DFT results

Compound	System	Functional	Remark	Electric quadrupole coupling constant C_Q of the ²H nucleus [MHz]	Asymmetry parameter η of the electric field gradient tensor
InGaZnO4 (amorphous, low density, 5.24 g/cm³)	H atom (of a hydroxyl; nearest O at 0.978 and 1.82 Å; its O has Zn at 1.97 Å (which has 5 O), In at 2.14 Å (6 O)) at interstitial H (charge -1; as a hydroxyl; nearest metals Zn at 2.5 Å, In at 2.7 Å, In at 2.9 Å, Zn at 3.0 Å and In at 3.4 Å)	HSE06 on r2SCAN geometries	such values missed their lab check, which had only other elements; a learned potential made the glass; the structure isn't a minimum in HSE06; it may ionize in a larger cell; metals trap two of the electrons, and in HSE06 such forms are almost never as stable as charge +1	0.254	0.08